First-principles data

amorphous SiO₂ surface with an OH density of 4.1 nm⁻², reaction O-[C4H12NSi]* + Hf(NMe2)4 → O-Hf(NMe2)3* + [C4H12NSi]NMe2 (Hf(NMe2)4 = tetrakis(dimethylamido)hafnium) at a full inhibitor layer of bis(dimethylamino)dimethylsilane (bound by SiMe2(NMe2)2 + H* → SiC4H12N* + C2H7N; 2.1 per nm²), lateral cell area: 1.45 nm² by r2SCAN+rVV10 (remark: one patch of a glass that a learned potential made; the slab has a lower form) => Bader charge of the reacting O atom at the transition state -1.68 e, Bader charge of the reacting Si atom at the transition state 3.04 e, Bader charge of the reacting Hf atom at the transition state 2.44 e, Bader charge of the reacting N atom at the transition state -1.25 e